First-principles data

Compound; Symmetry; Theory; Average bond length from Si to its 10 closest atoms [Å]; Average bond length from Ge to its 10 closest atoms [Å]
Ge3MoSi3W2; C2, monoclinic; GGA-PBE; 2.688; 2.691